DFT results

At the LAK on r²SCAN geometries level, an O atom (neighbours Zn at 1.97 Å (which has 4 O), Zn at 1.98 Å (5 O), Zn at 1.98 Å (4 O), Zn at 2.02 Å (4 O); 3.22 Å from the defect) at an O vacancy holding one H (charge 0; as H on metal; the missing O was bonded to 2 Ga and 1 Zn; nearest metals Ga at 1.9 Å, Zn at 2.5 Å, Ga at 2.9 Å, Ga at 3.0 Å and In at 3.6 Å) in amorphous InGaZnO4 (remark: not checked against measurements; a learned potential made the glass; this form is never the stable one in HSE06) shows a contact hyperfine parameter for O-17 of -56.6 MHz, a smallest-magnitude ¹⁷O A-tensor principal component of -46.2 MHz, a principal ¹⁷O hyperfine coupling constant of intermediate magnitude of -46.9 MHz and a largest-magnitude principal value of the ¹⁷O hyperfine tensor of -76.8 MHz.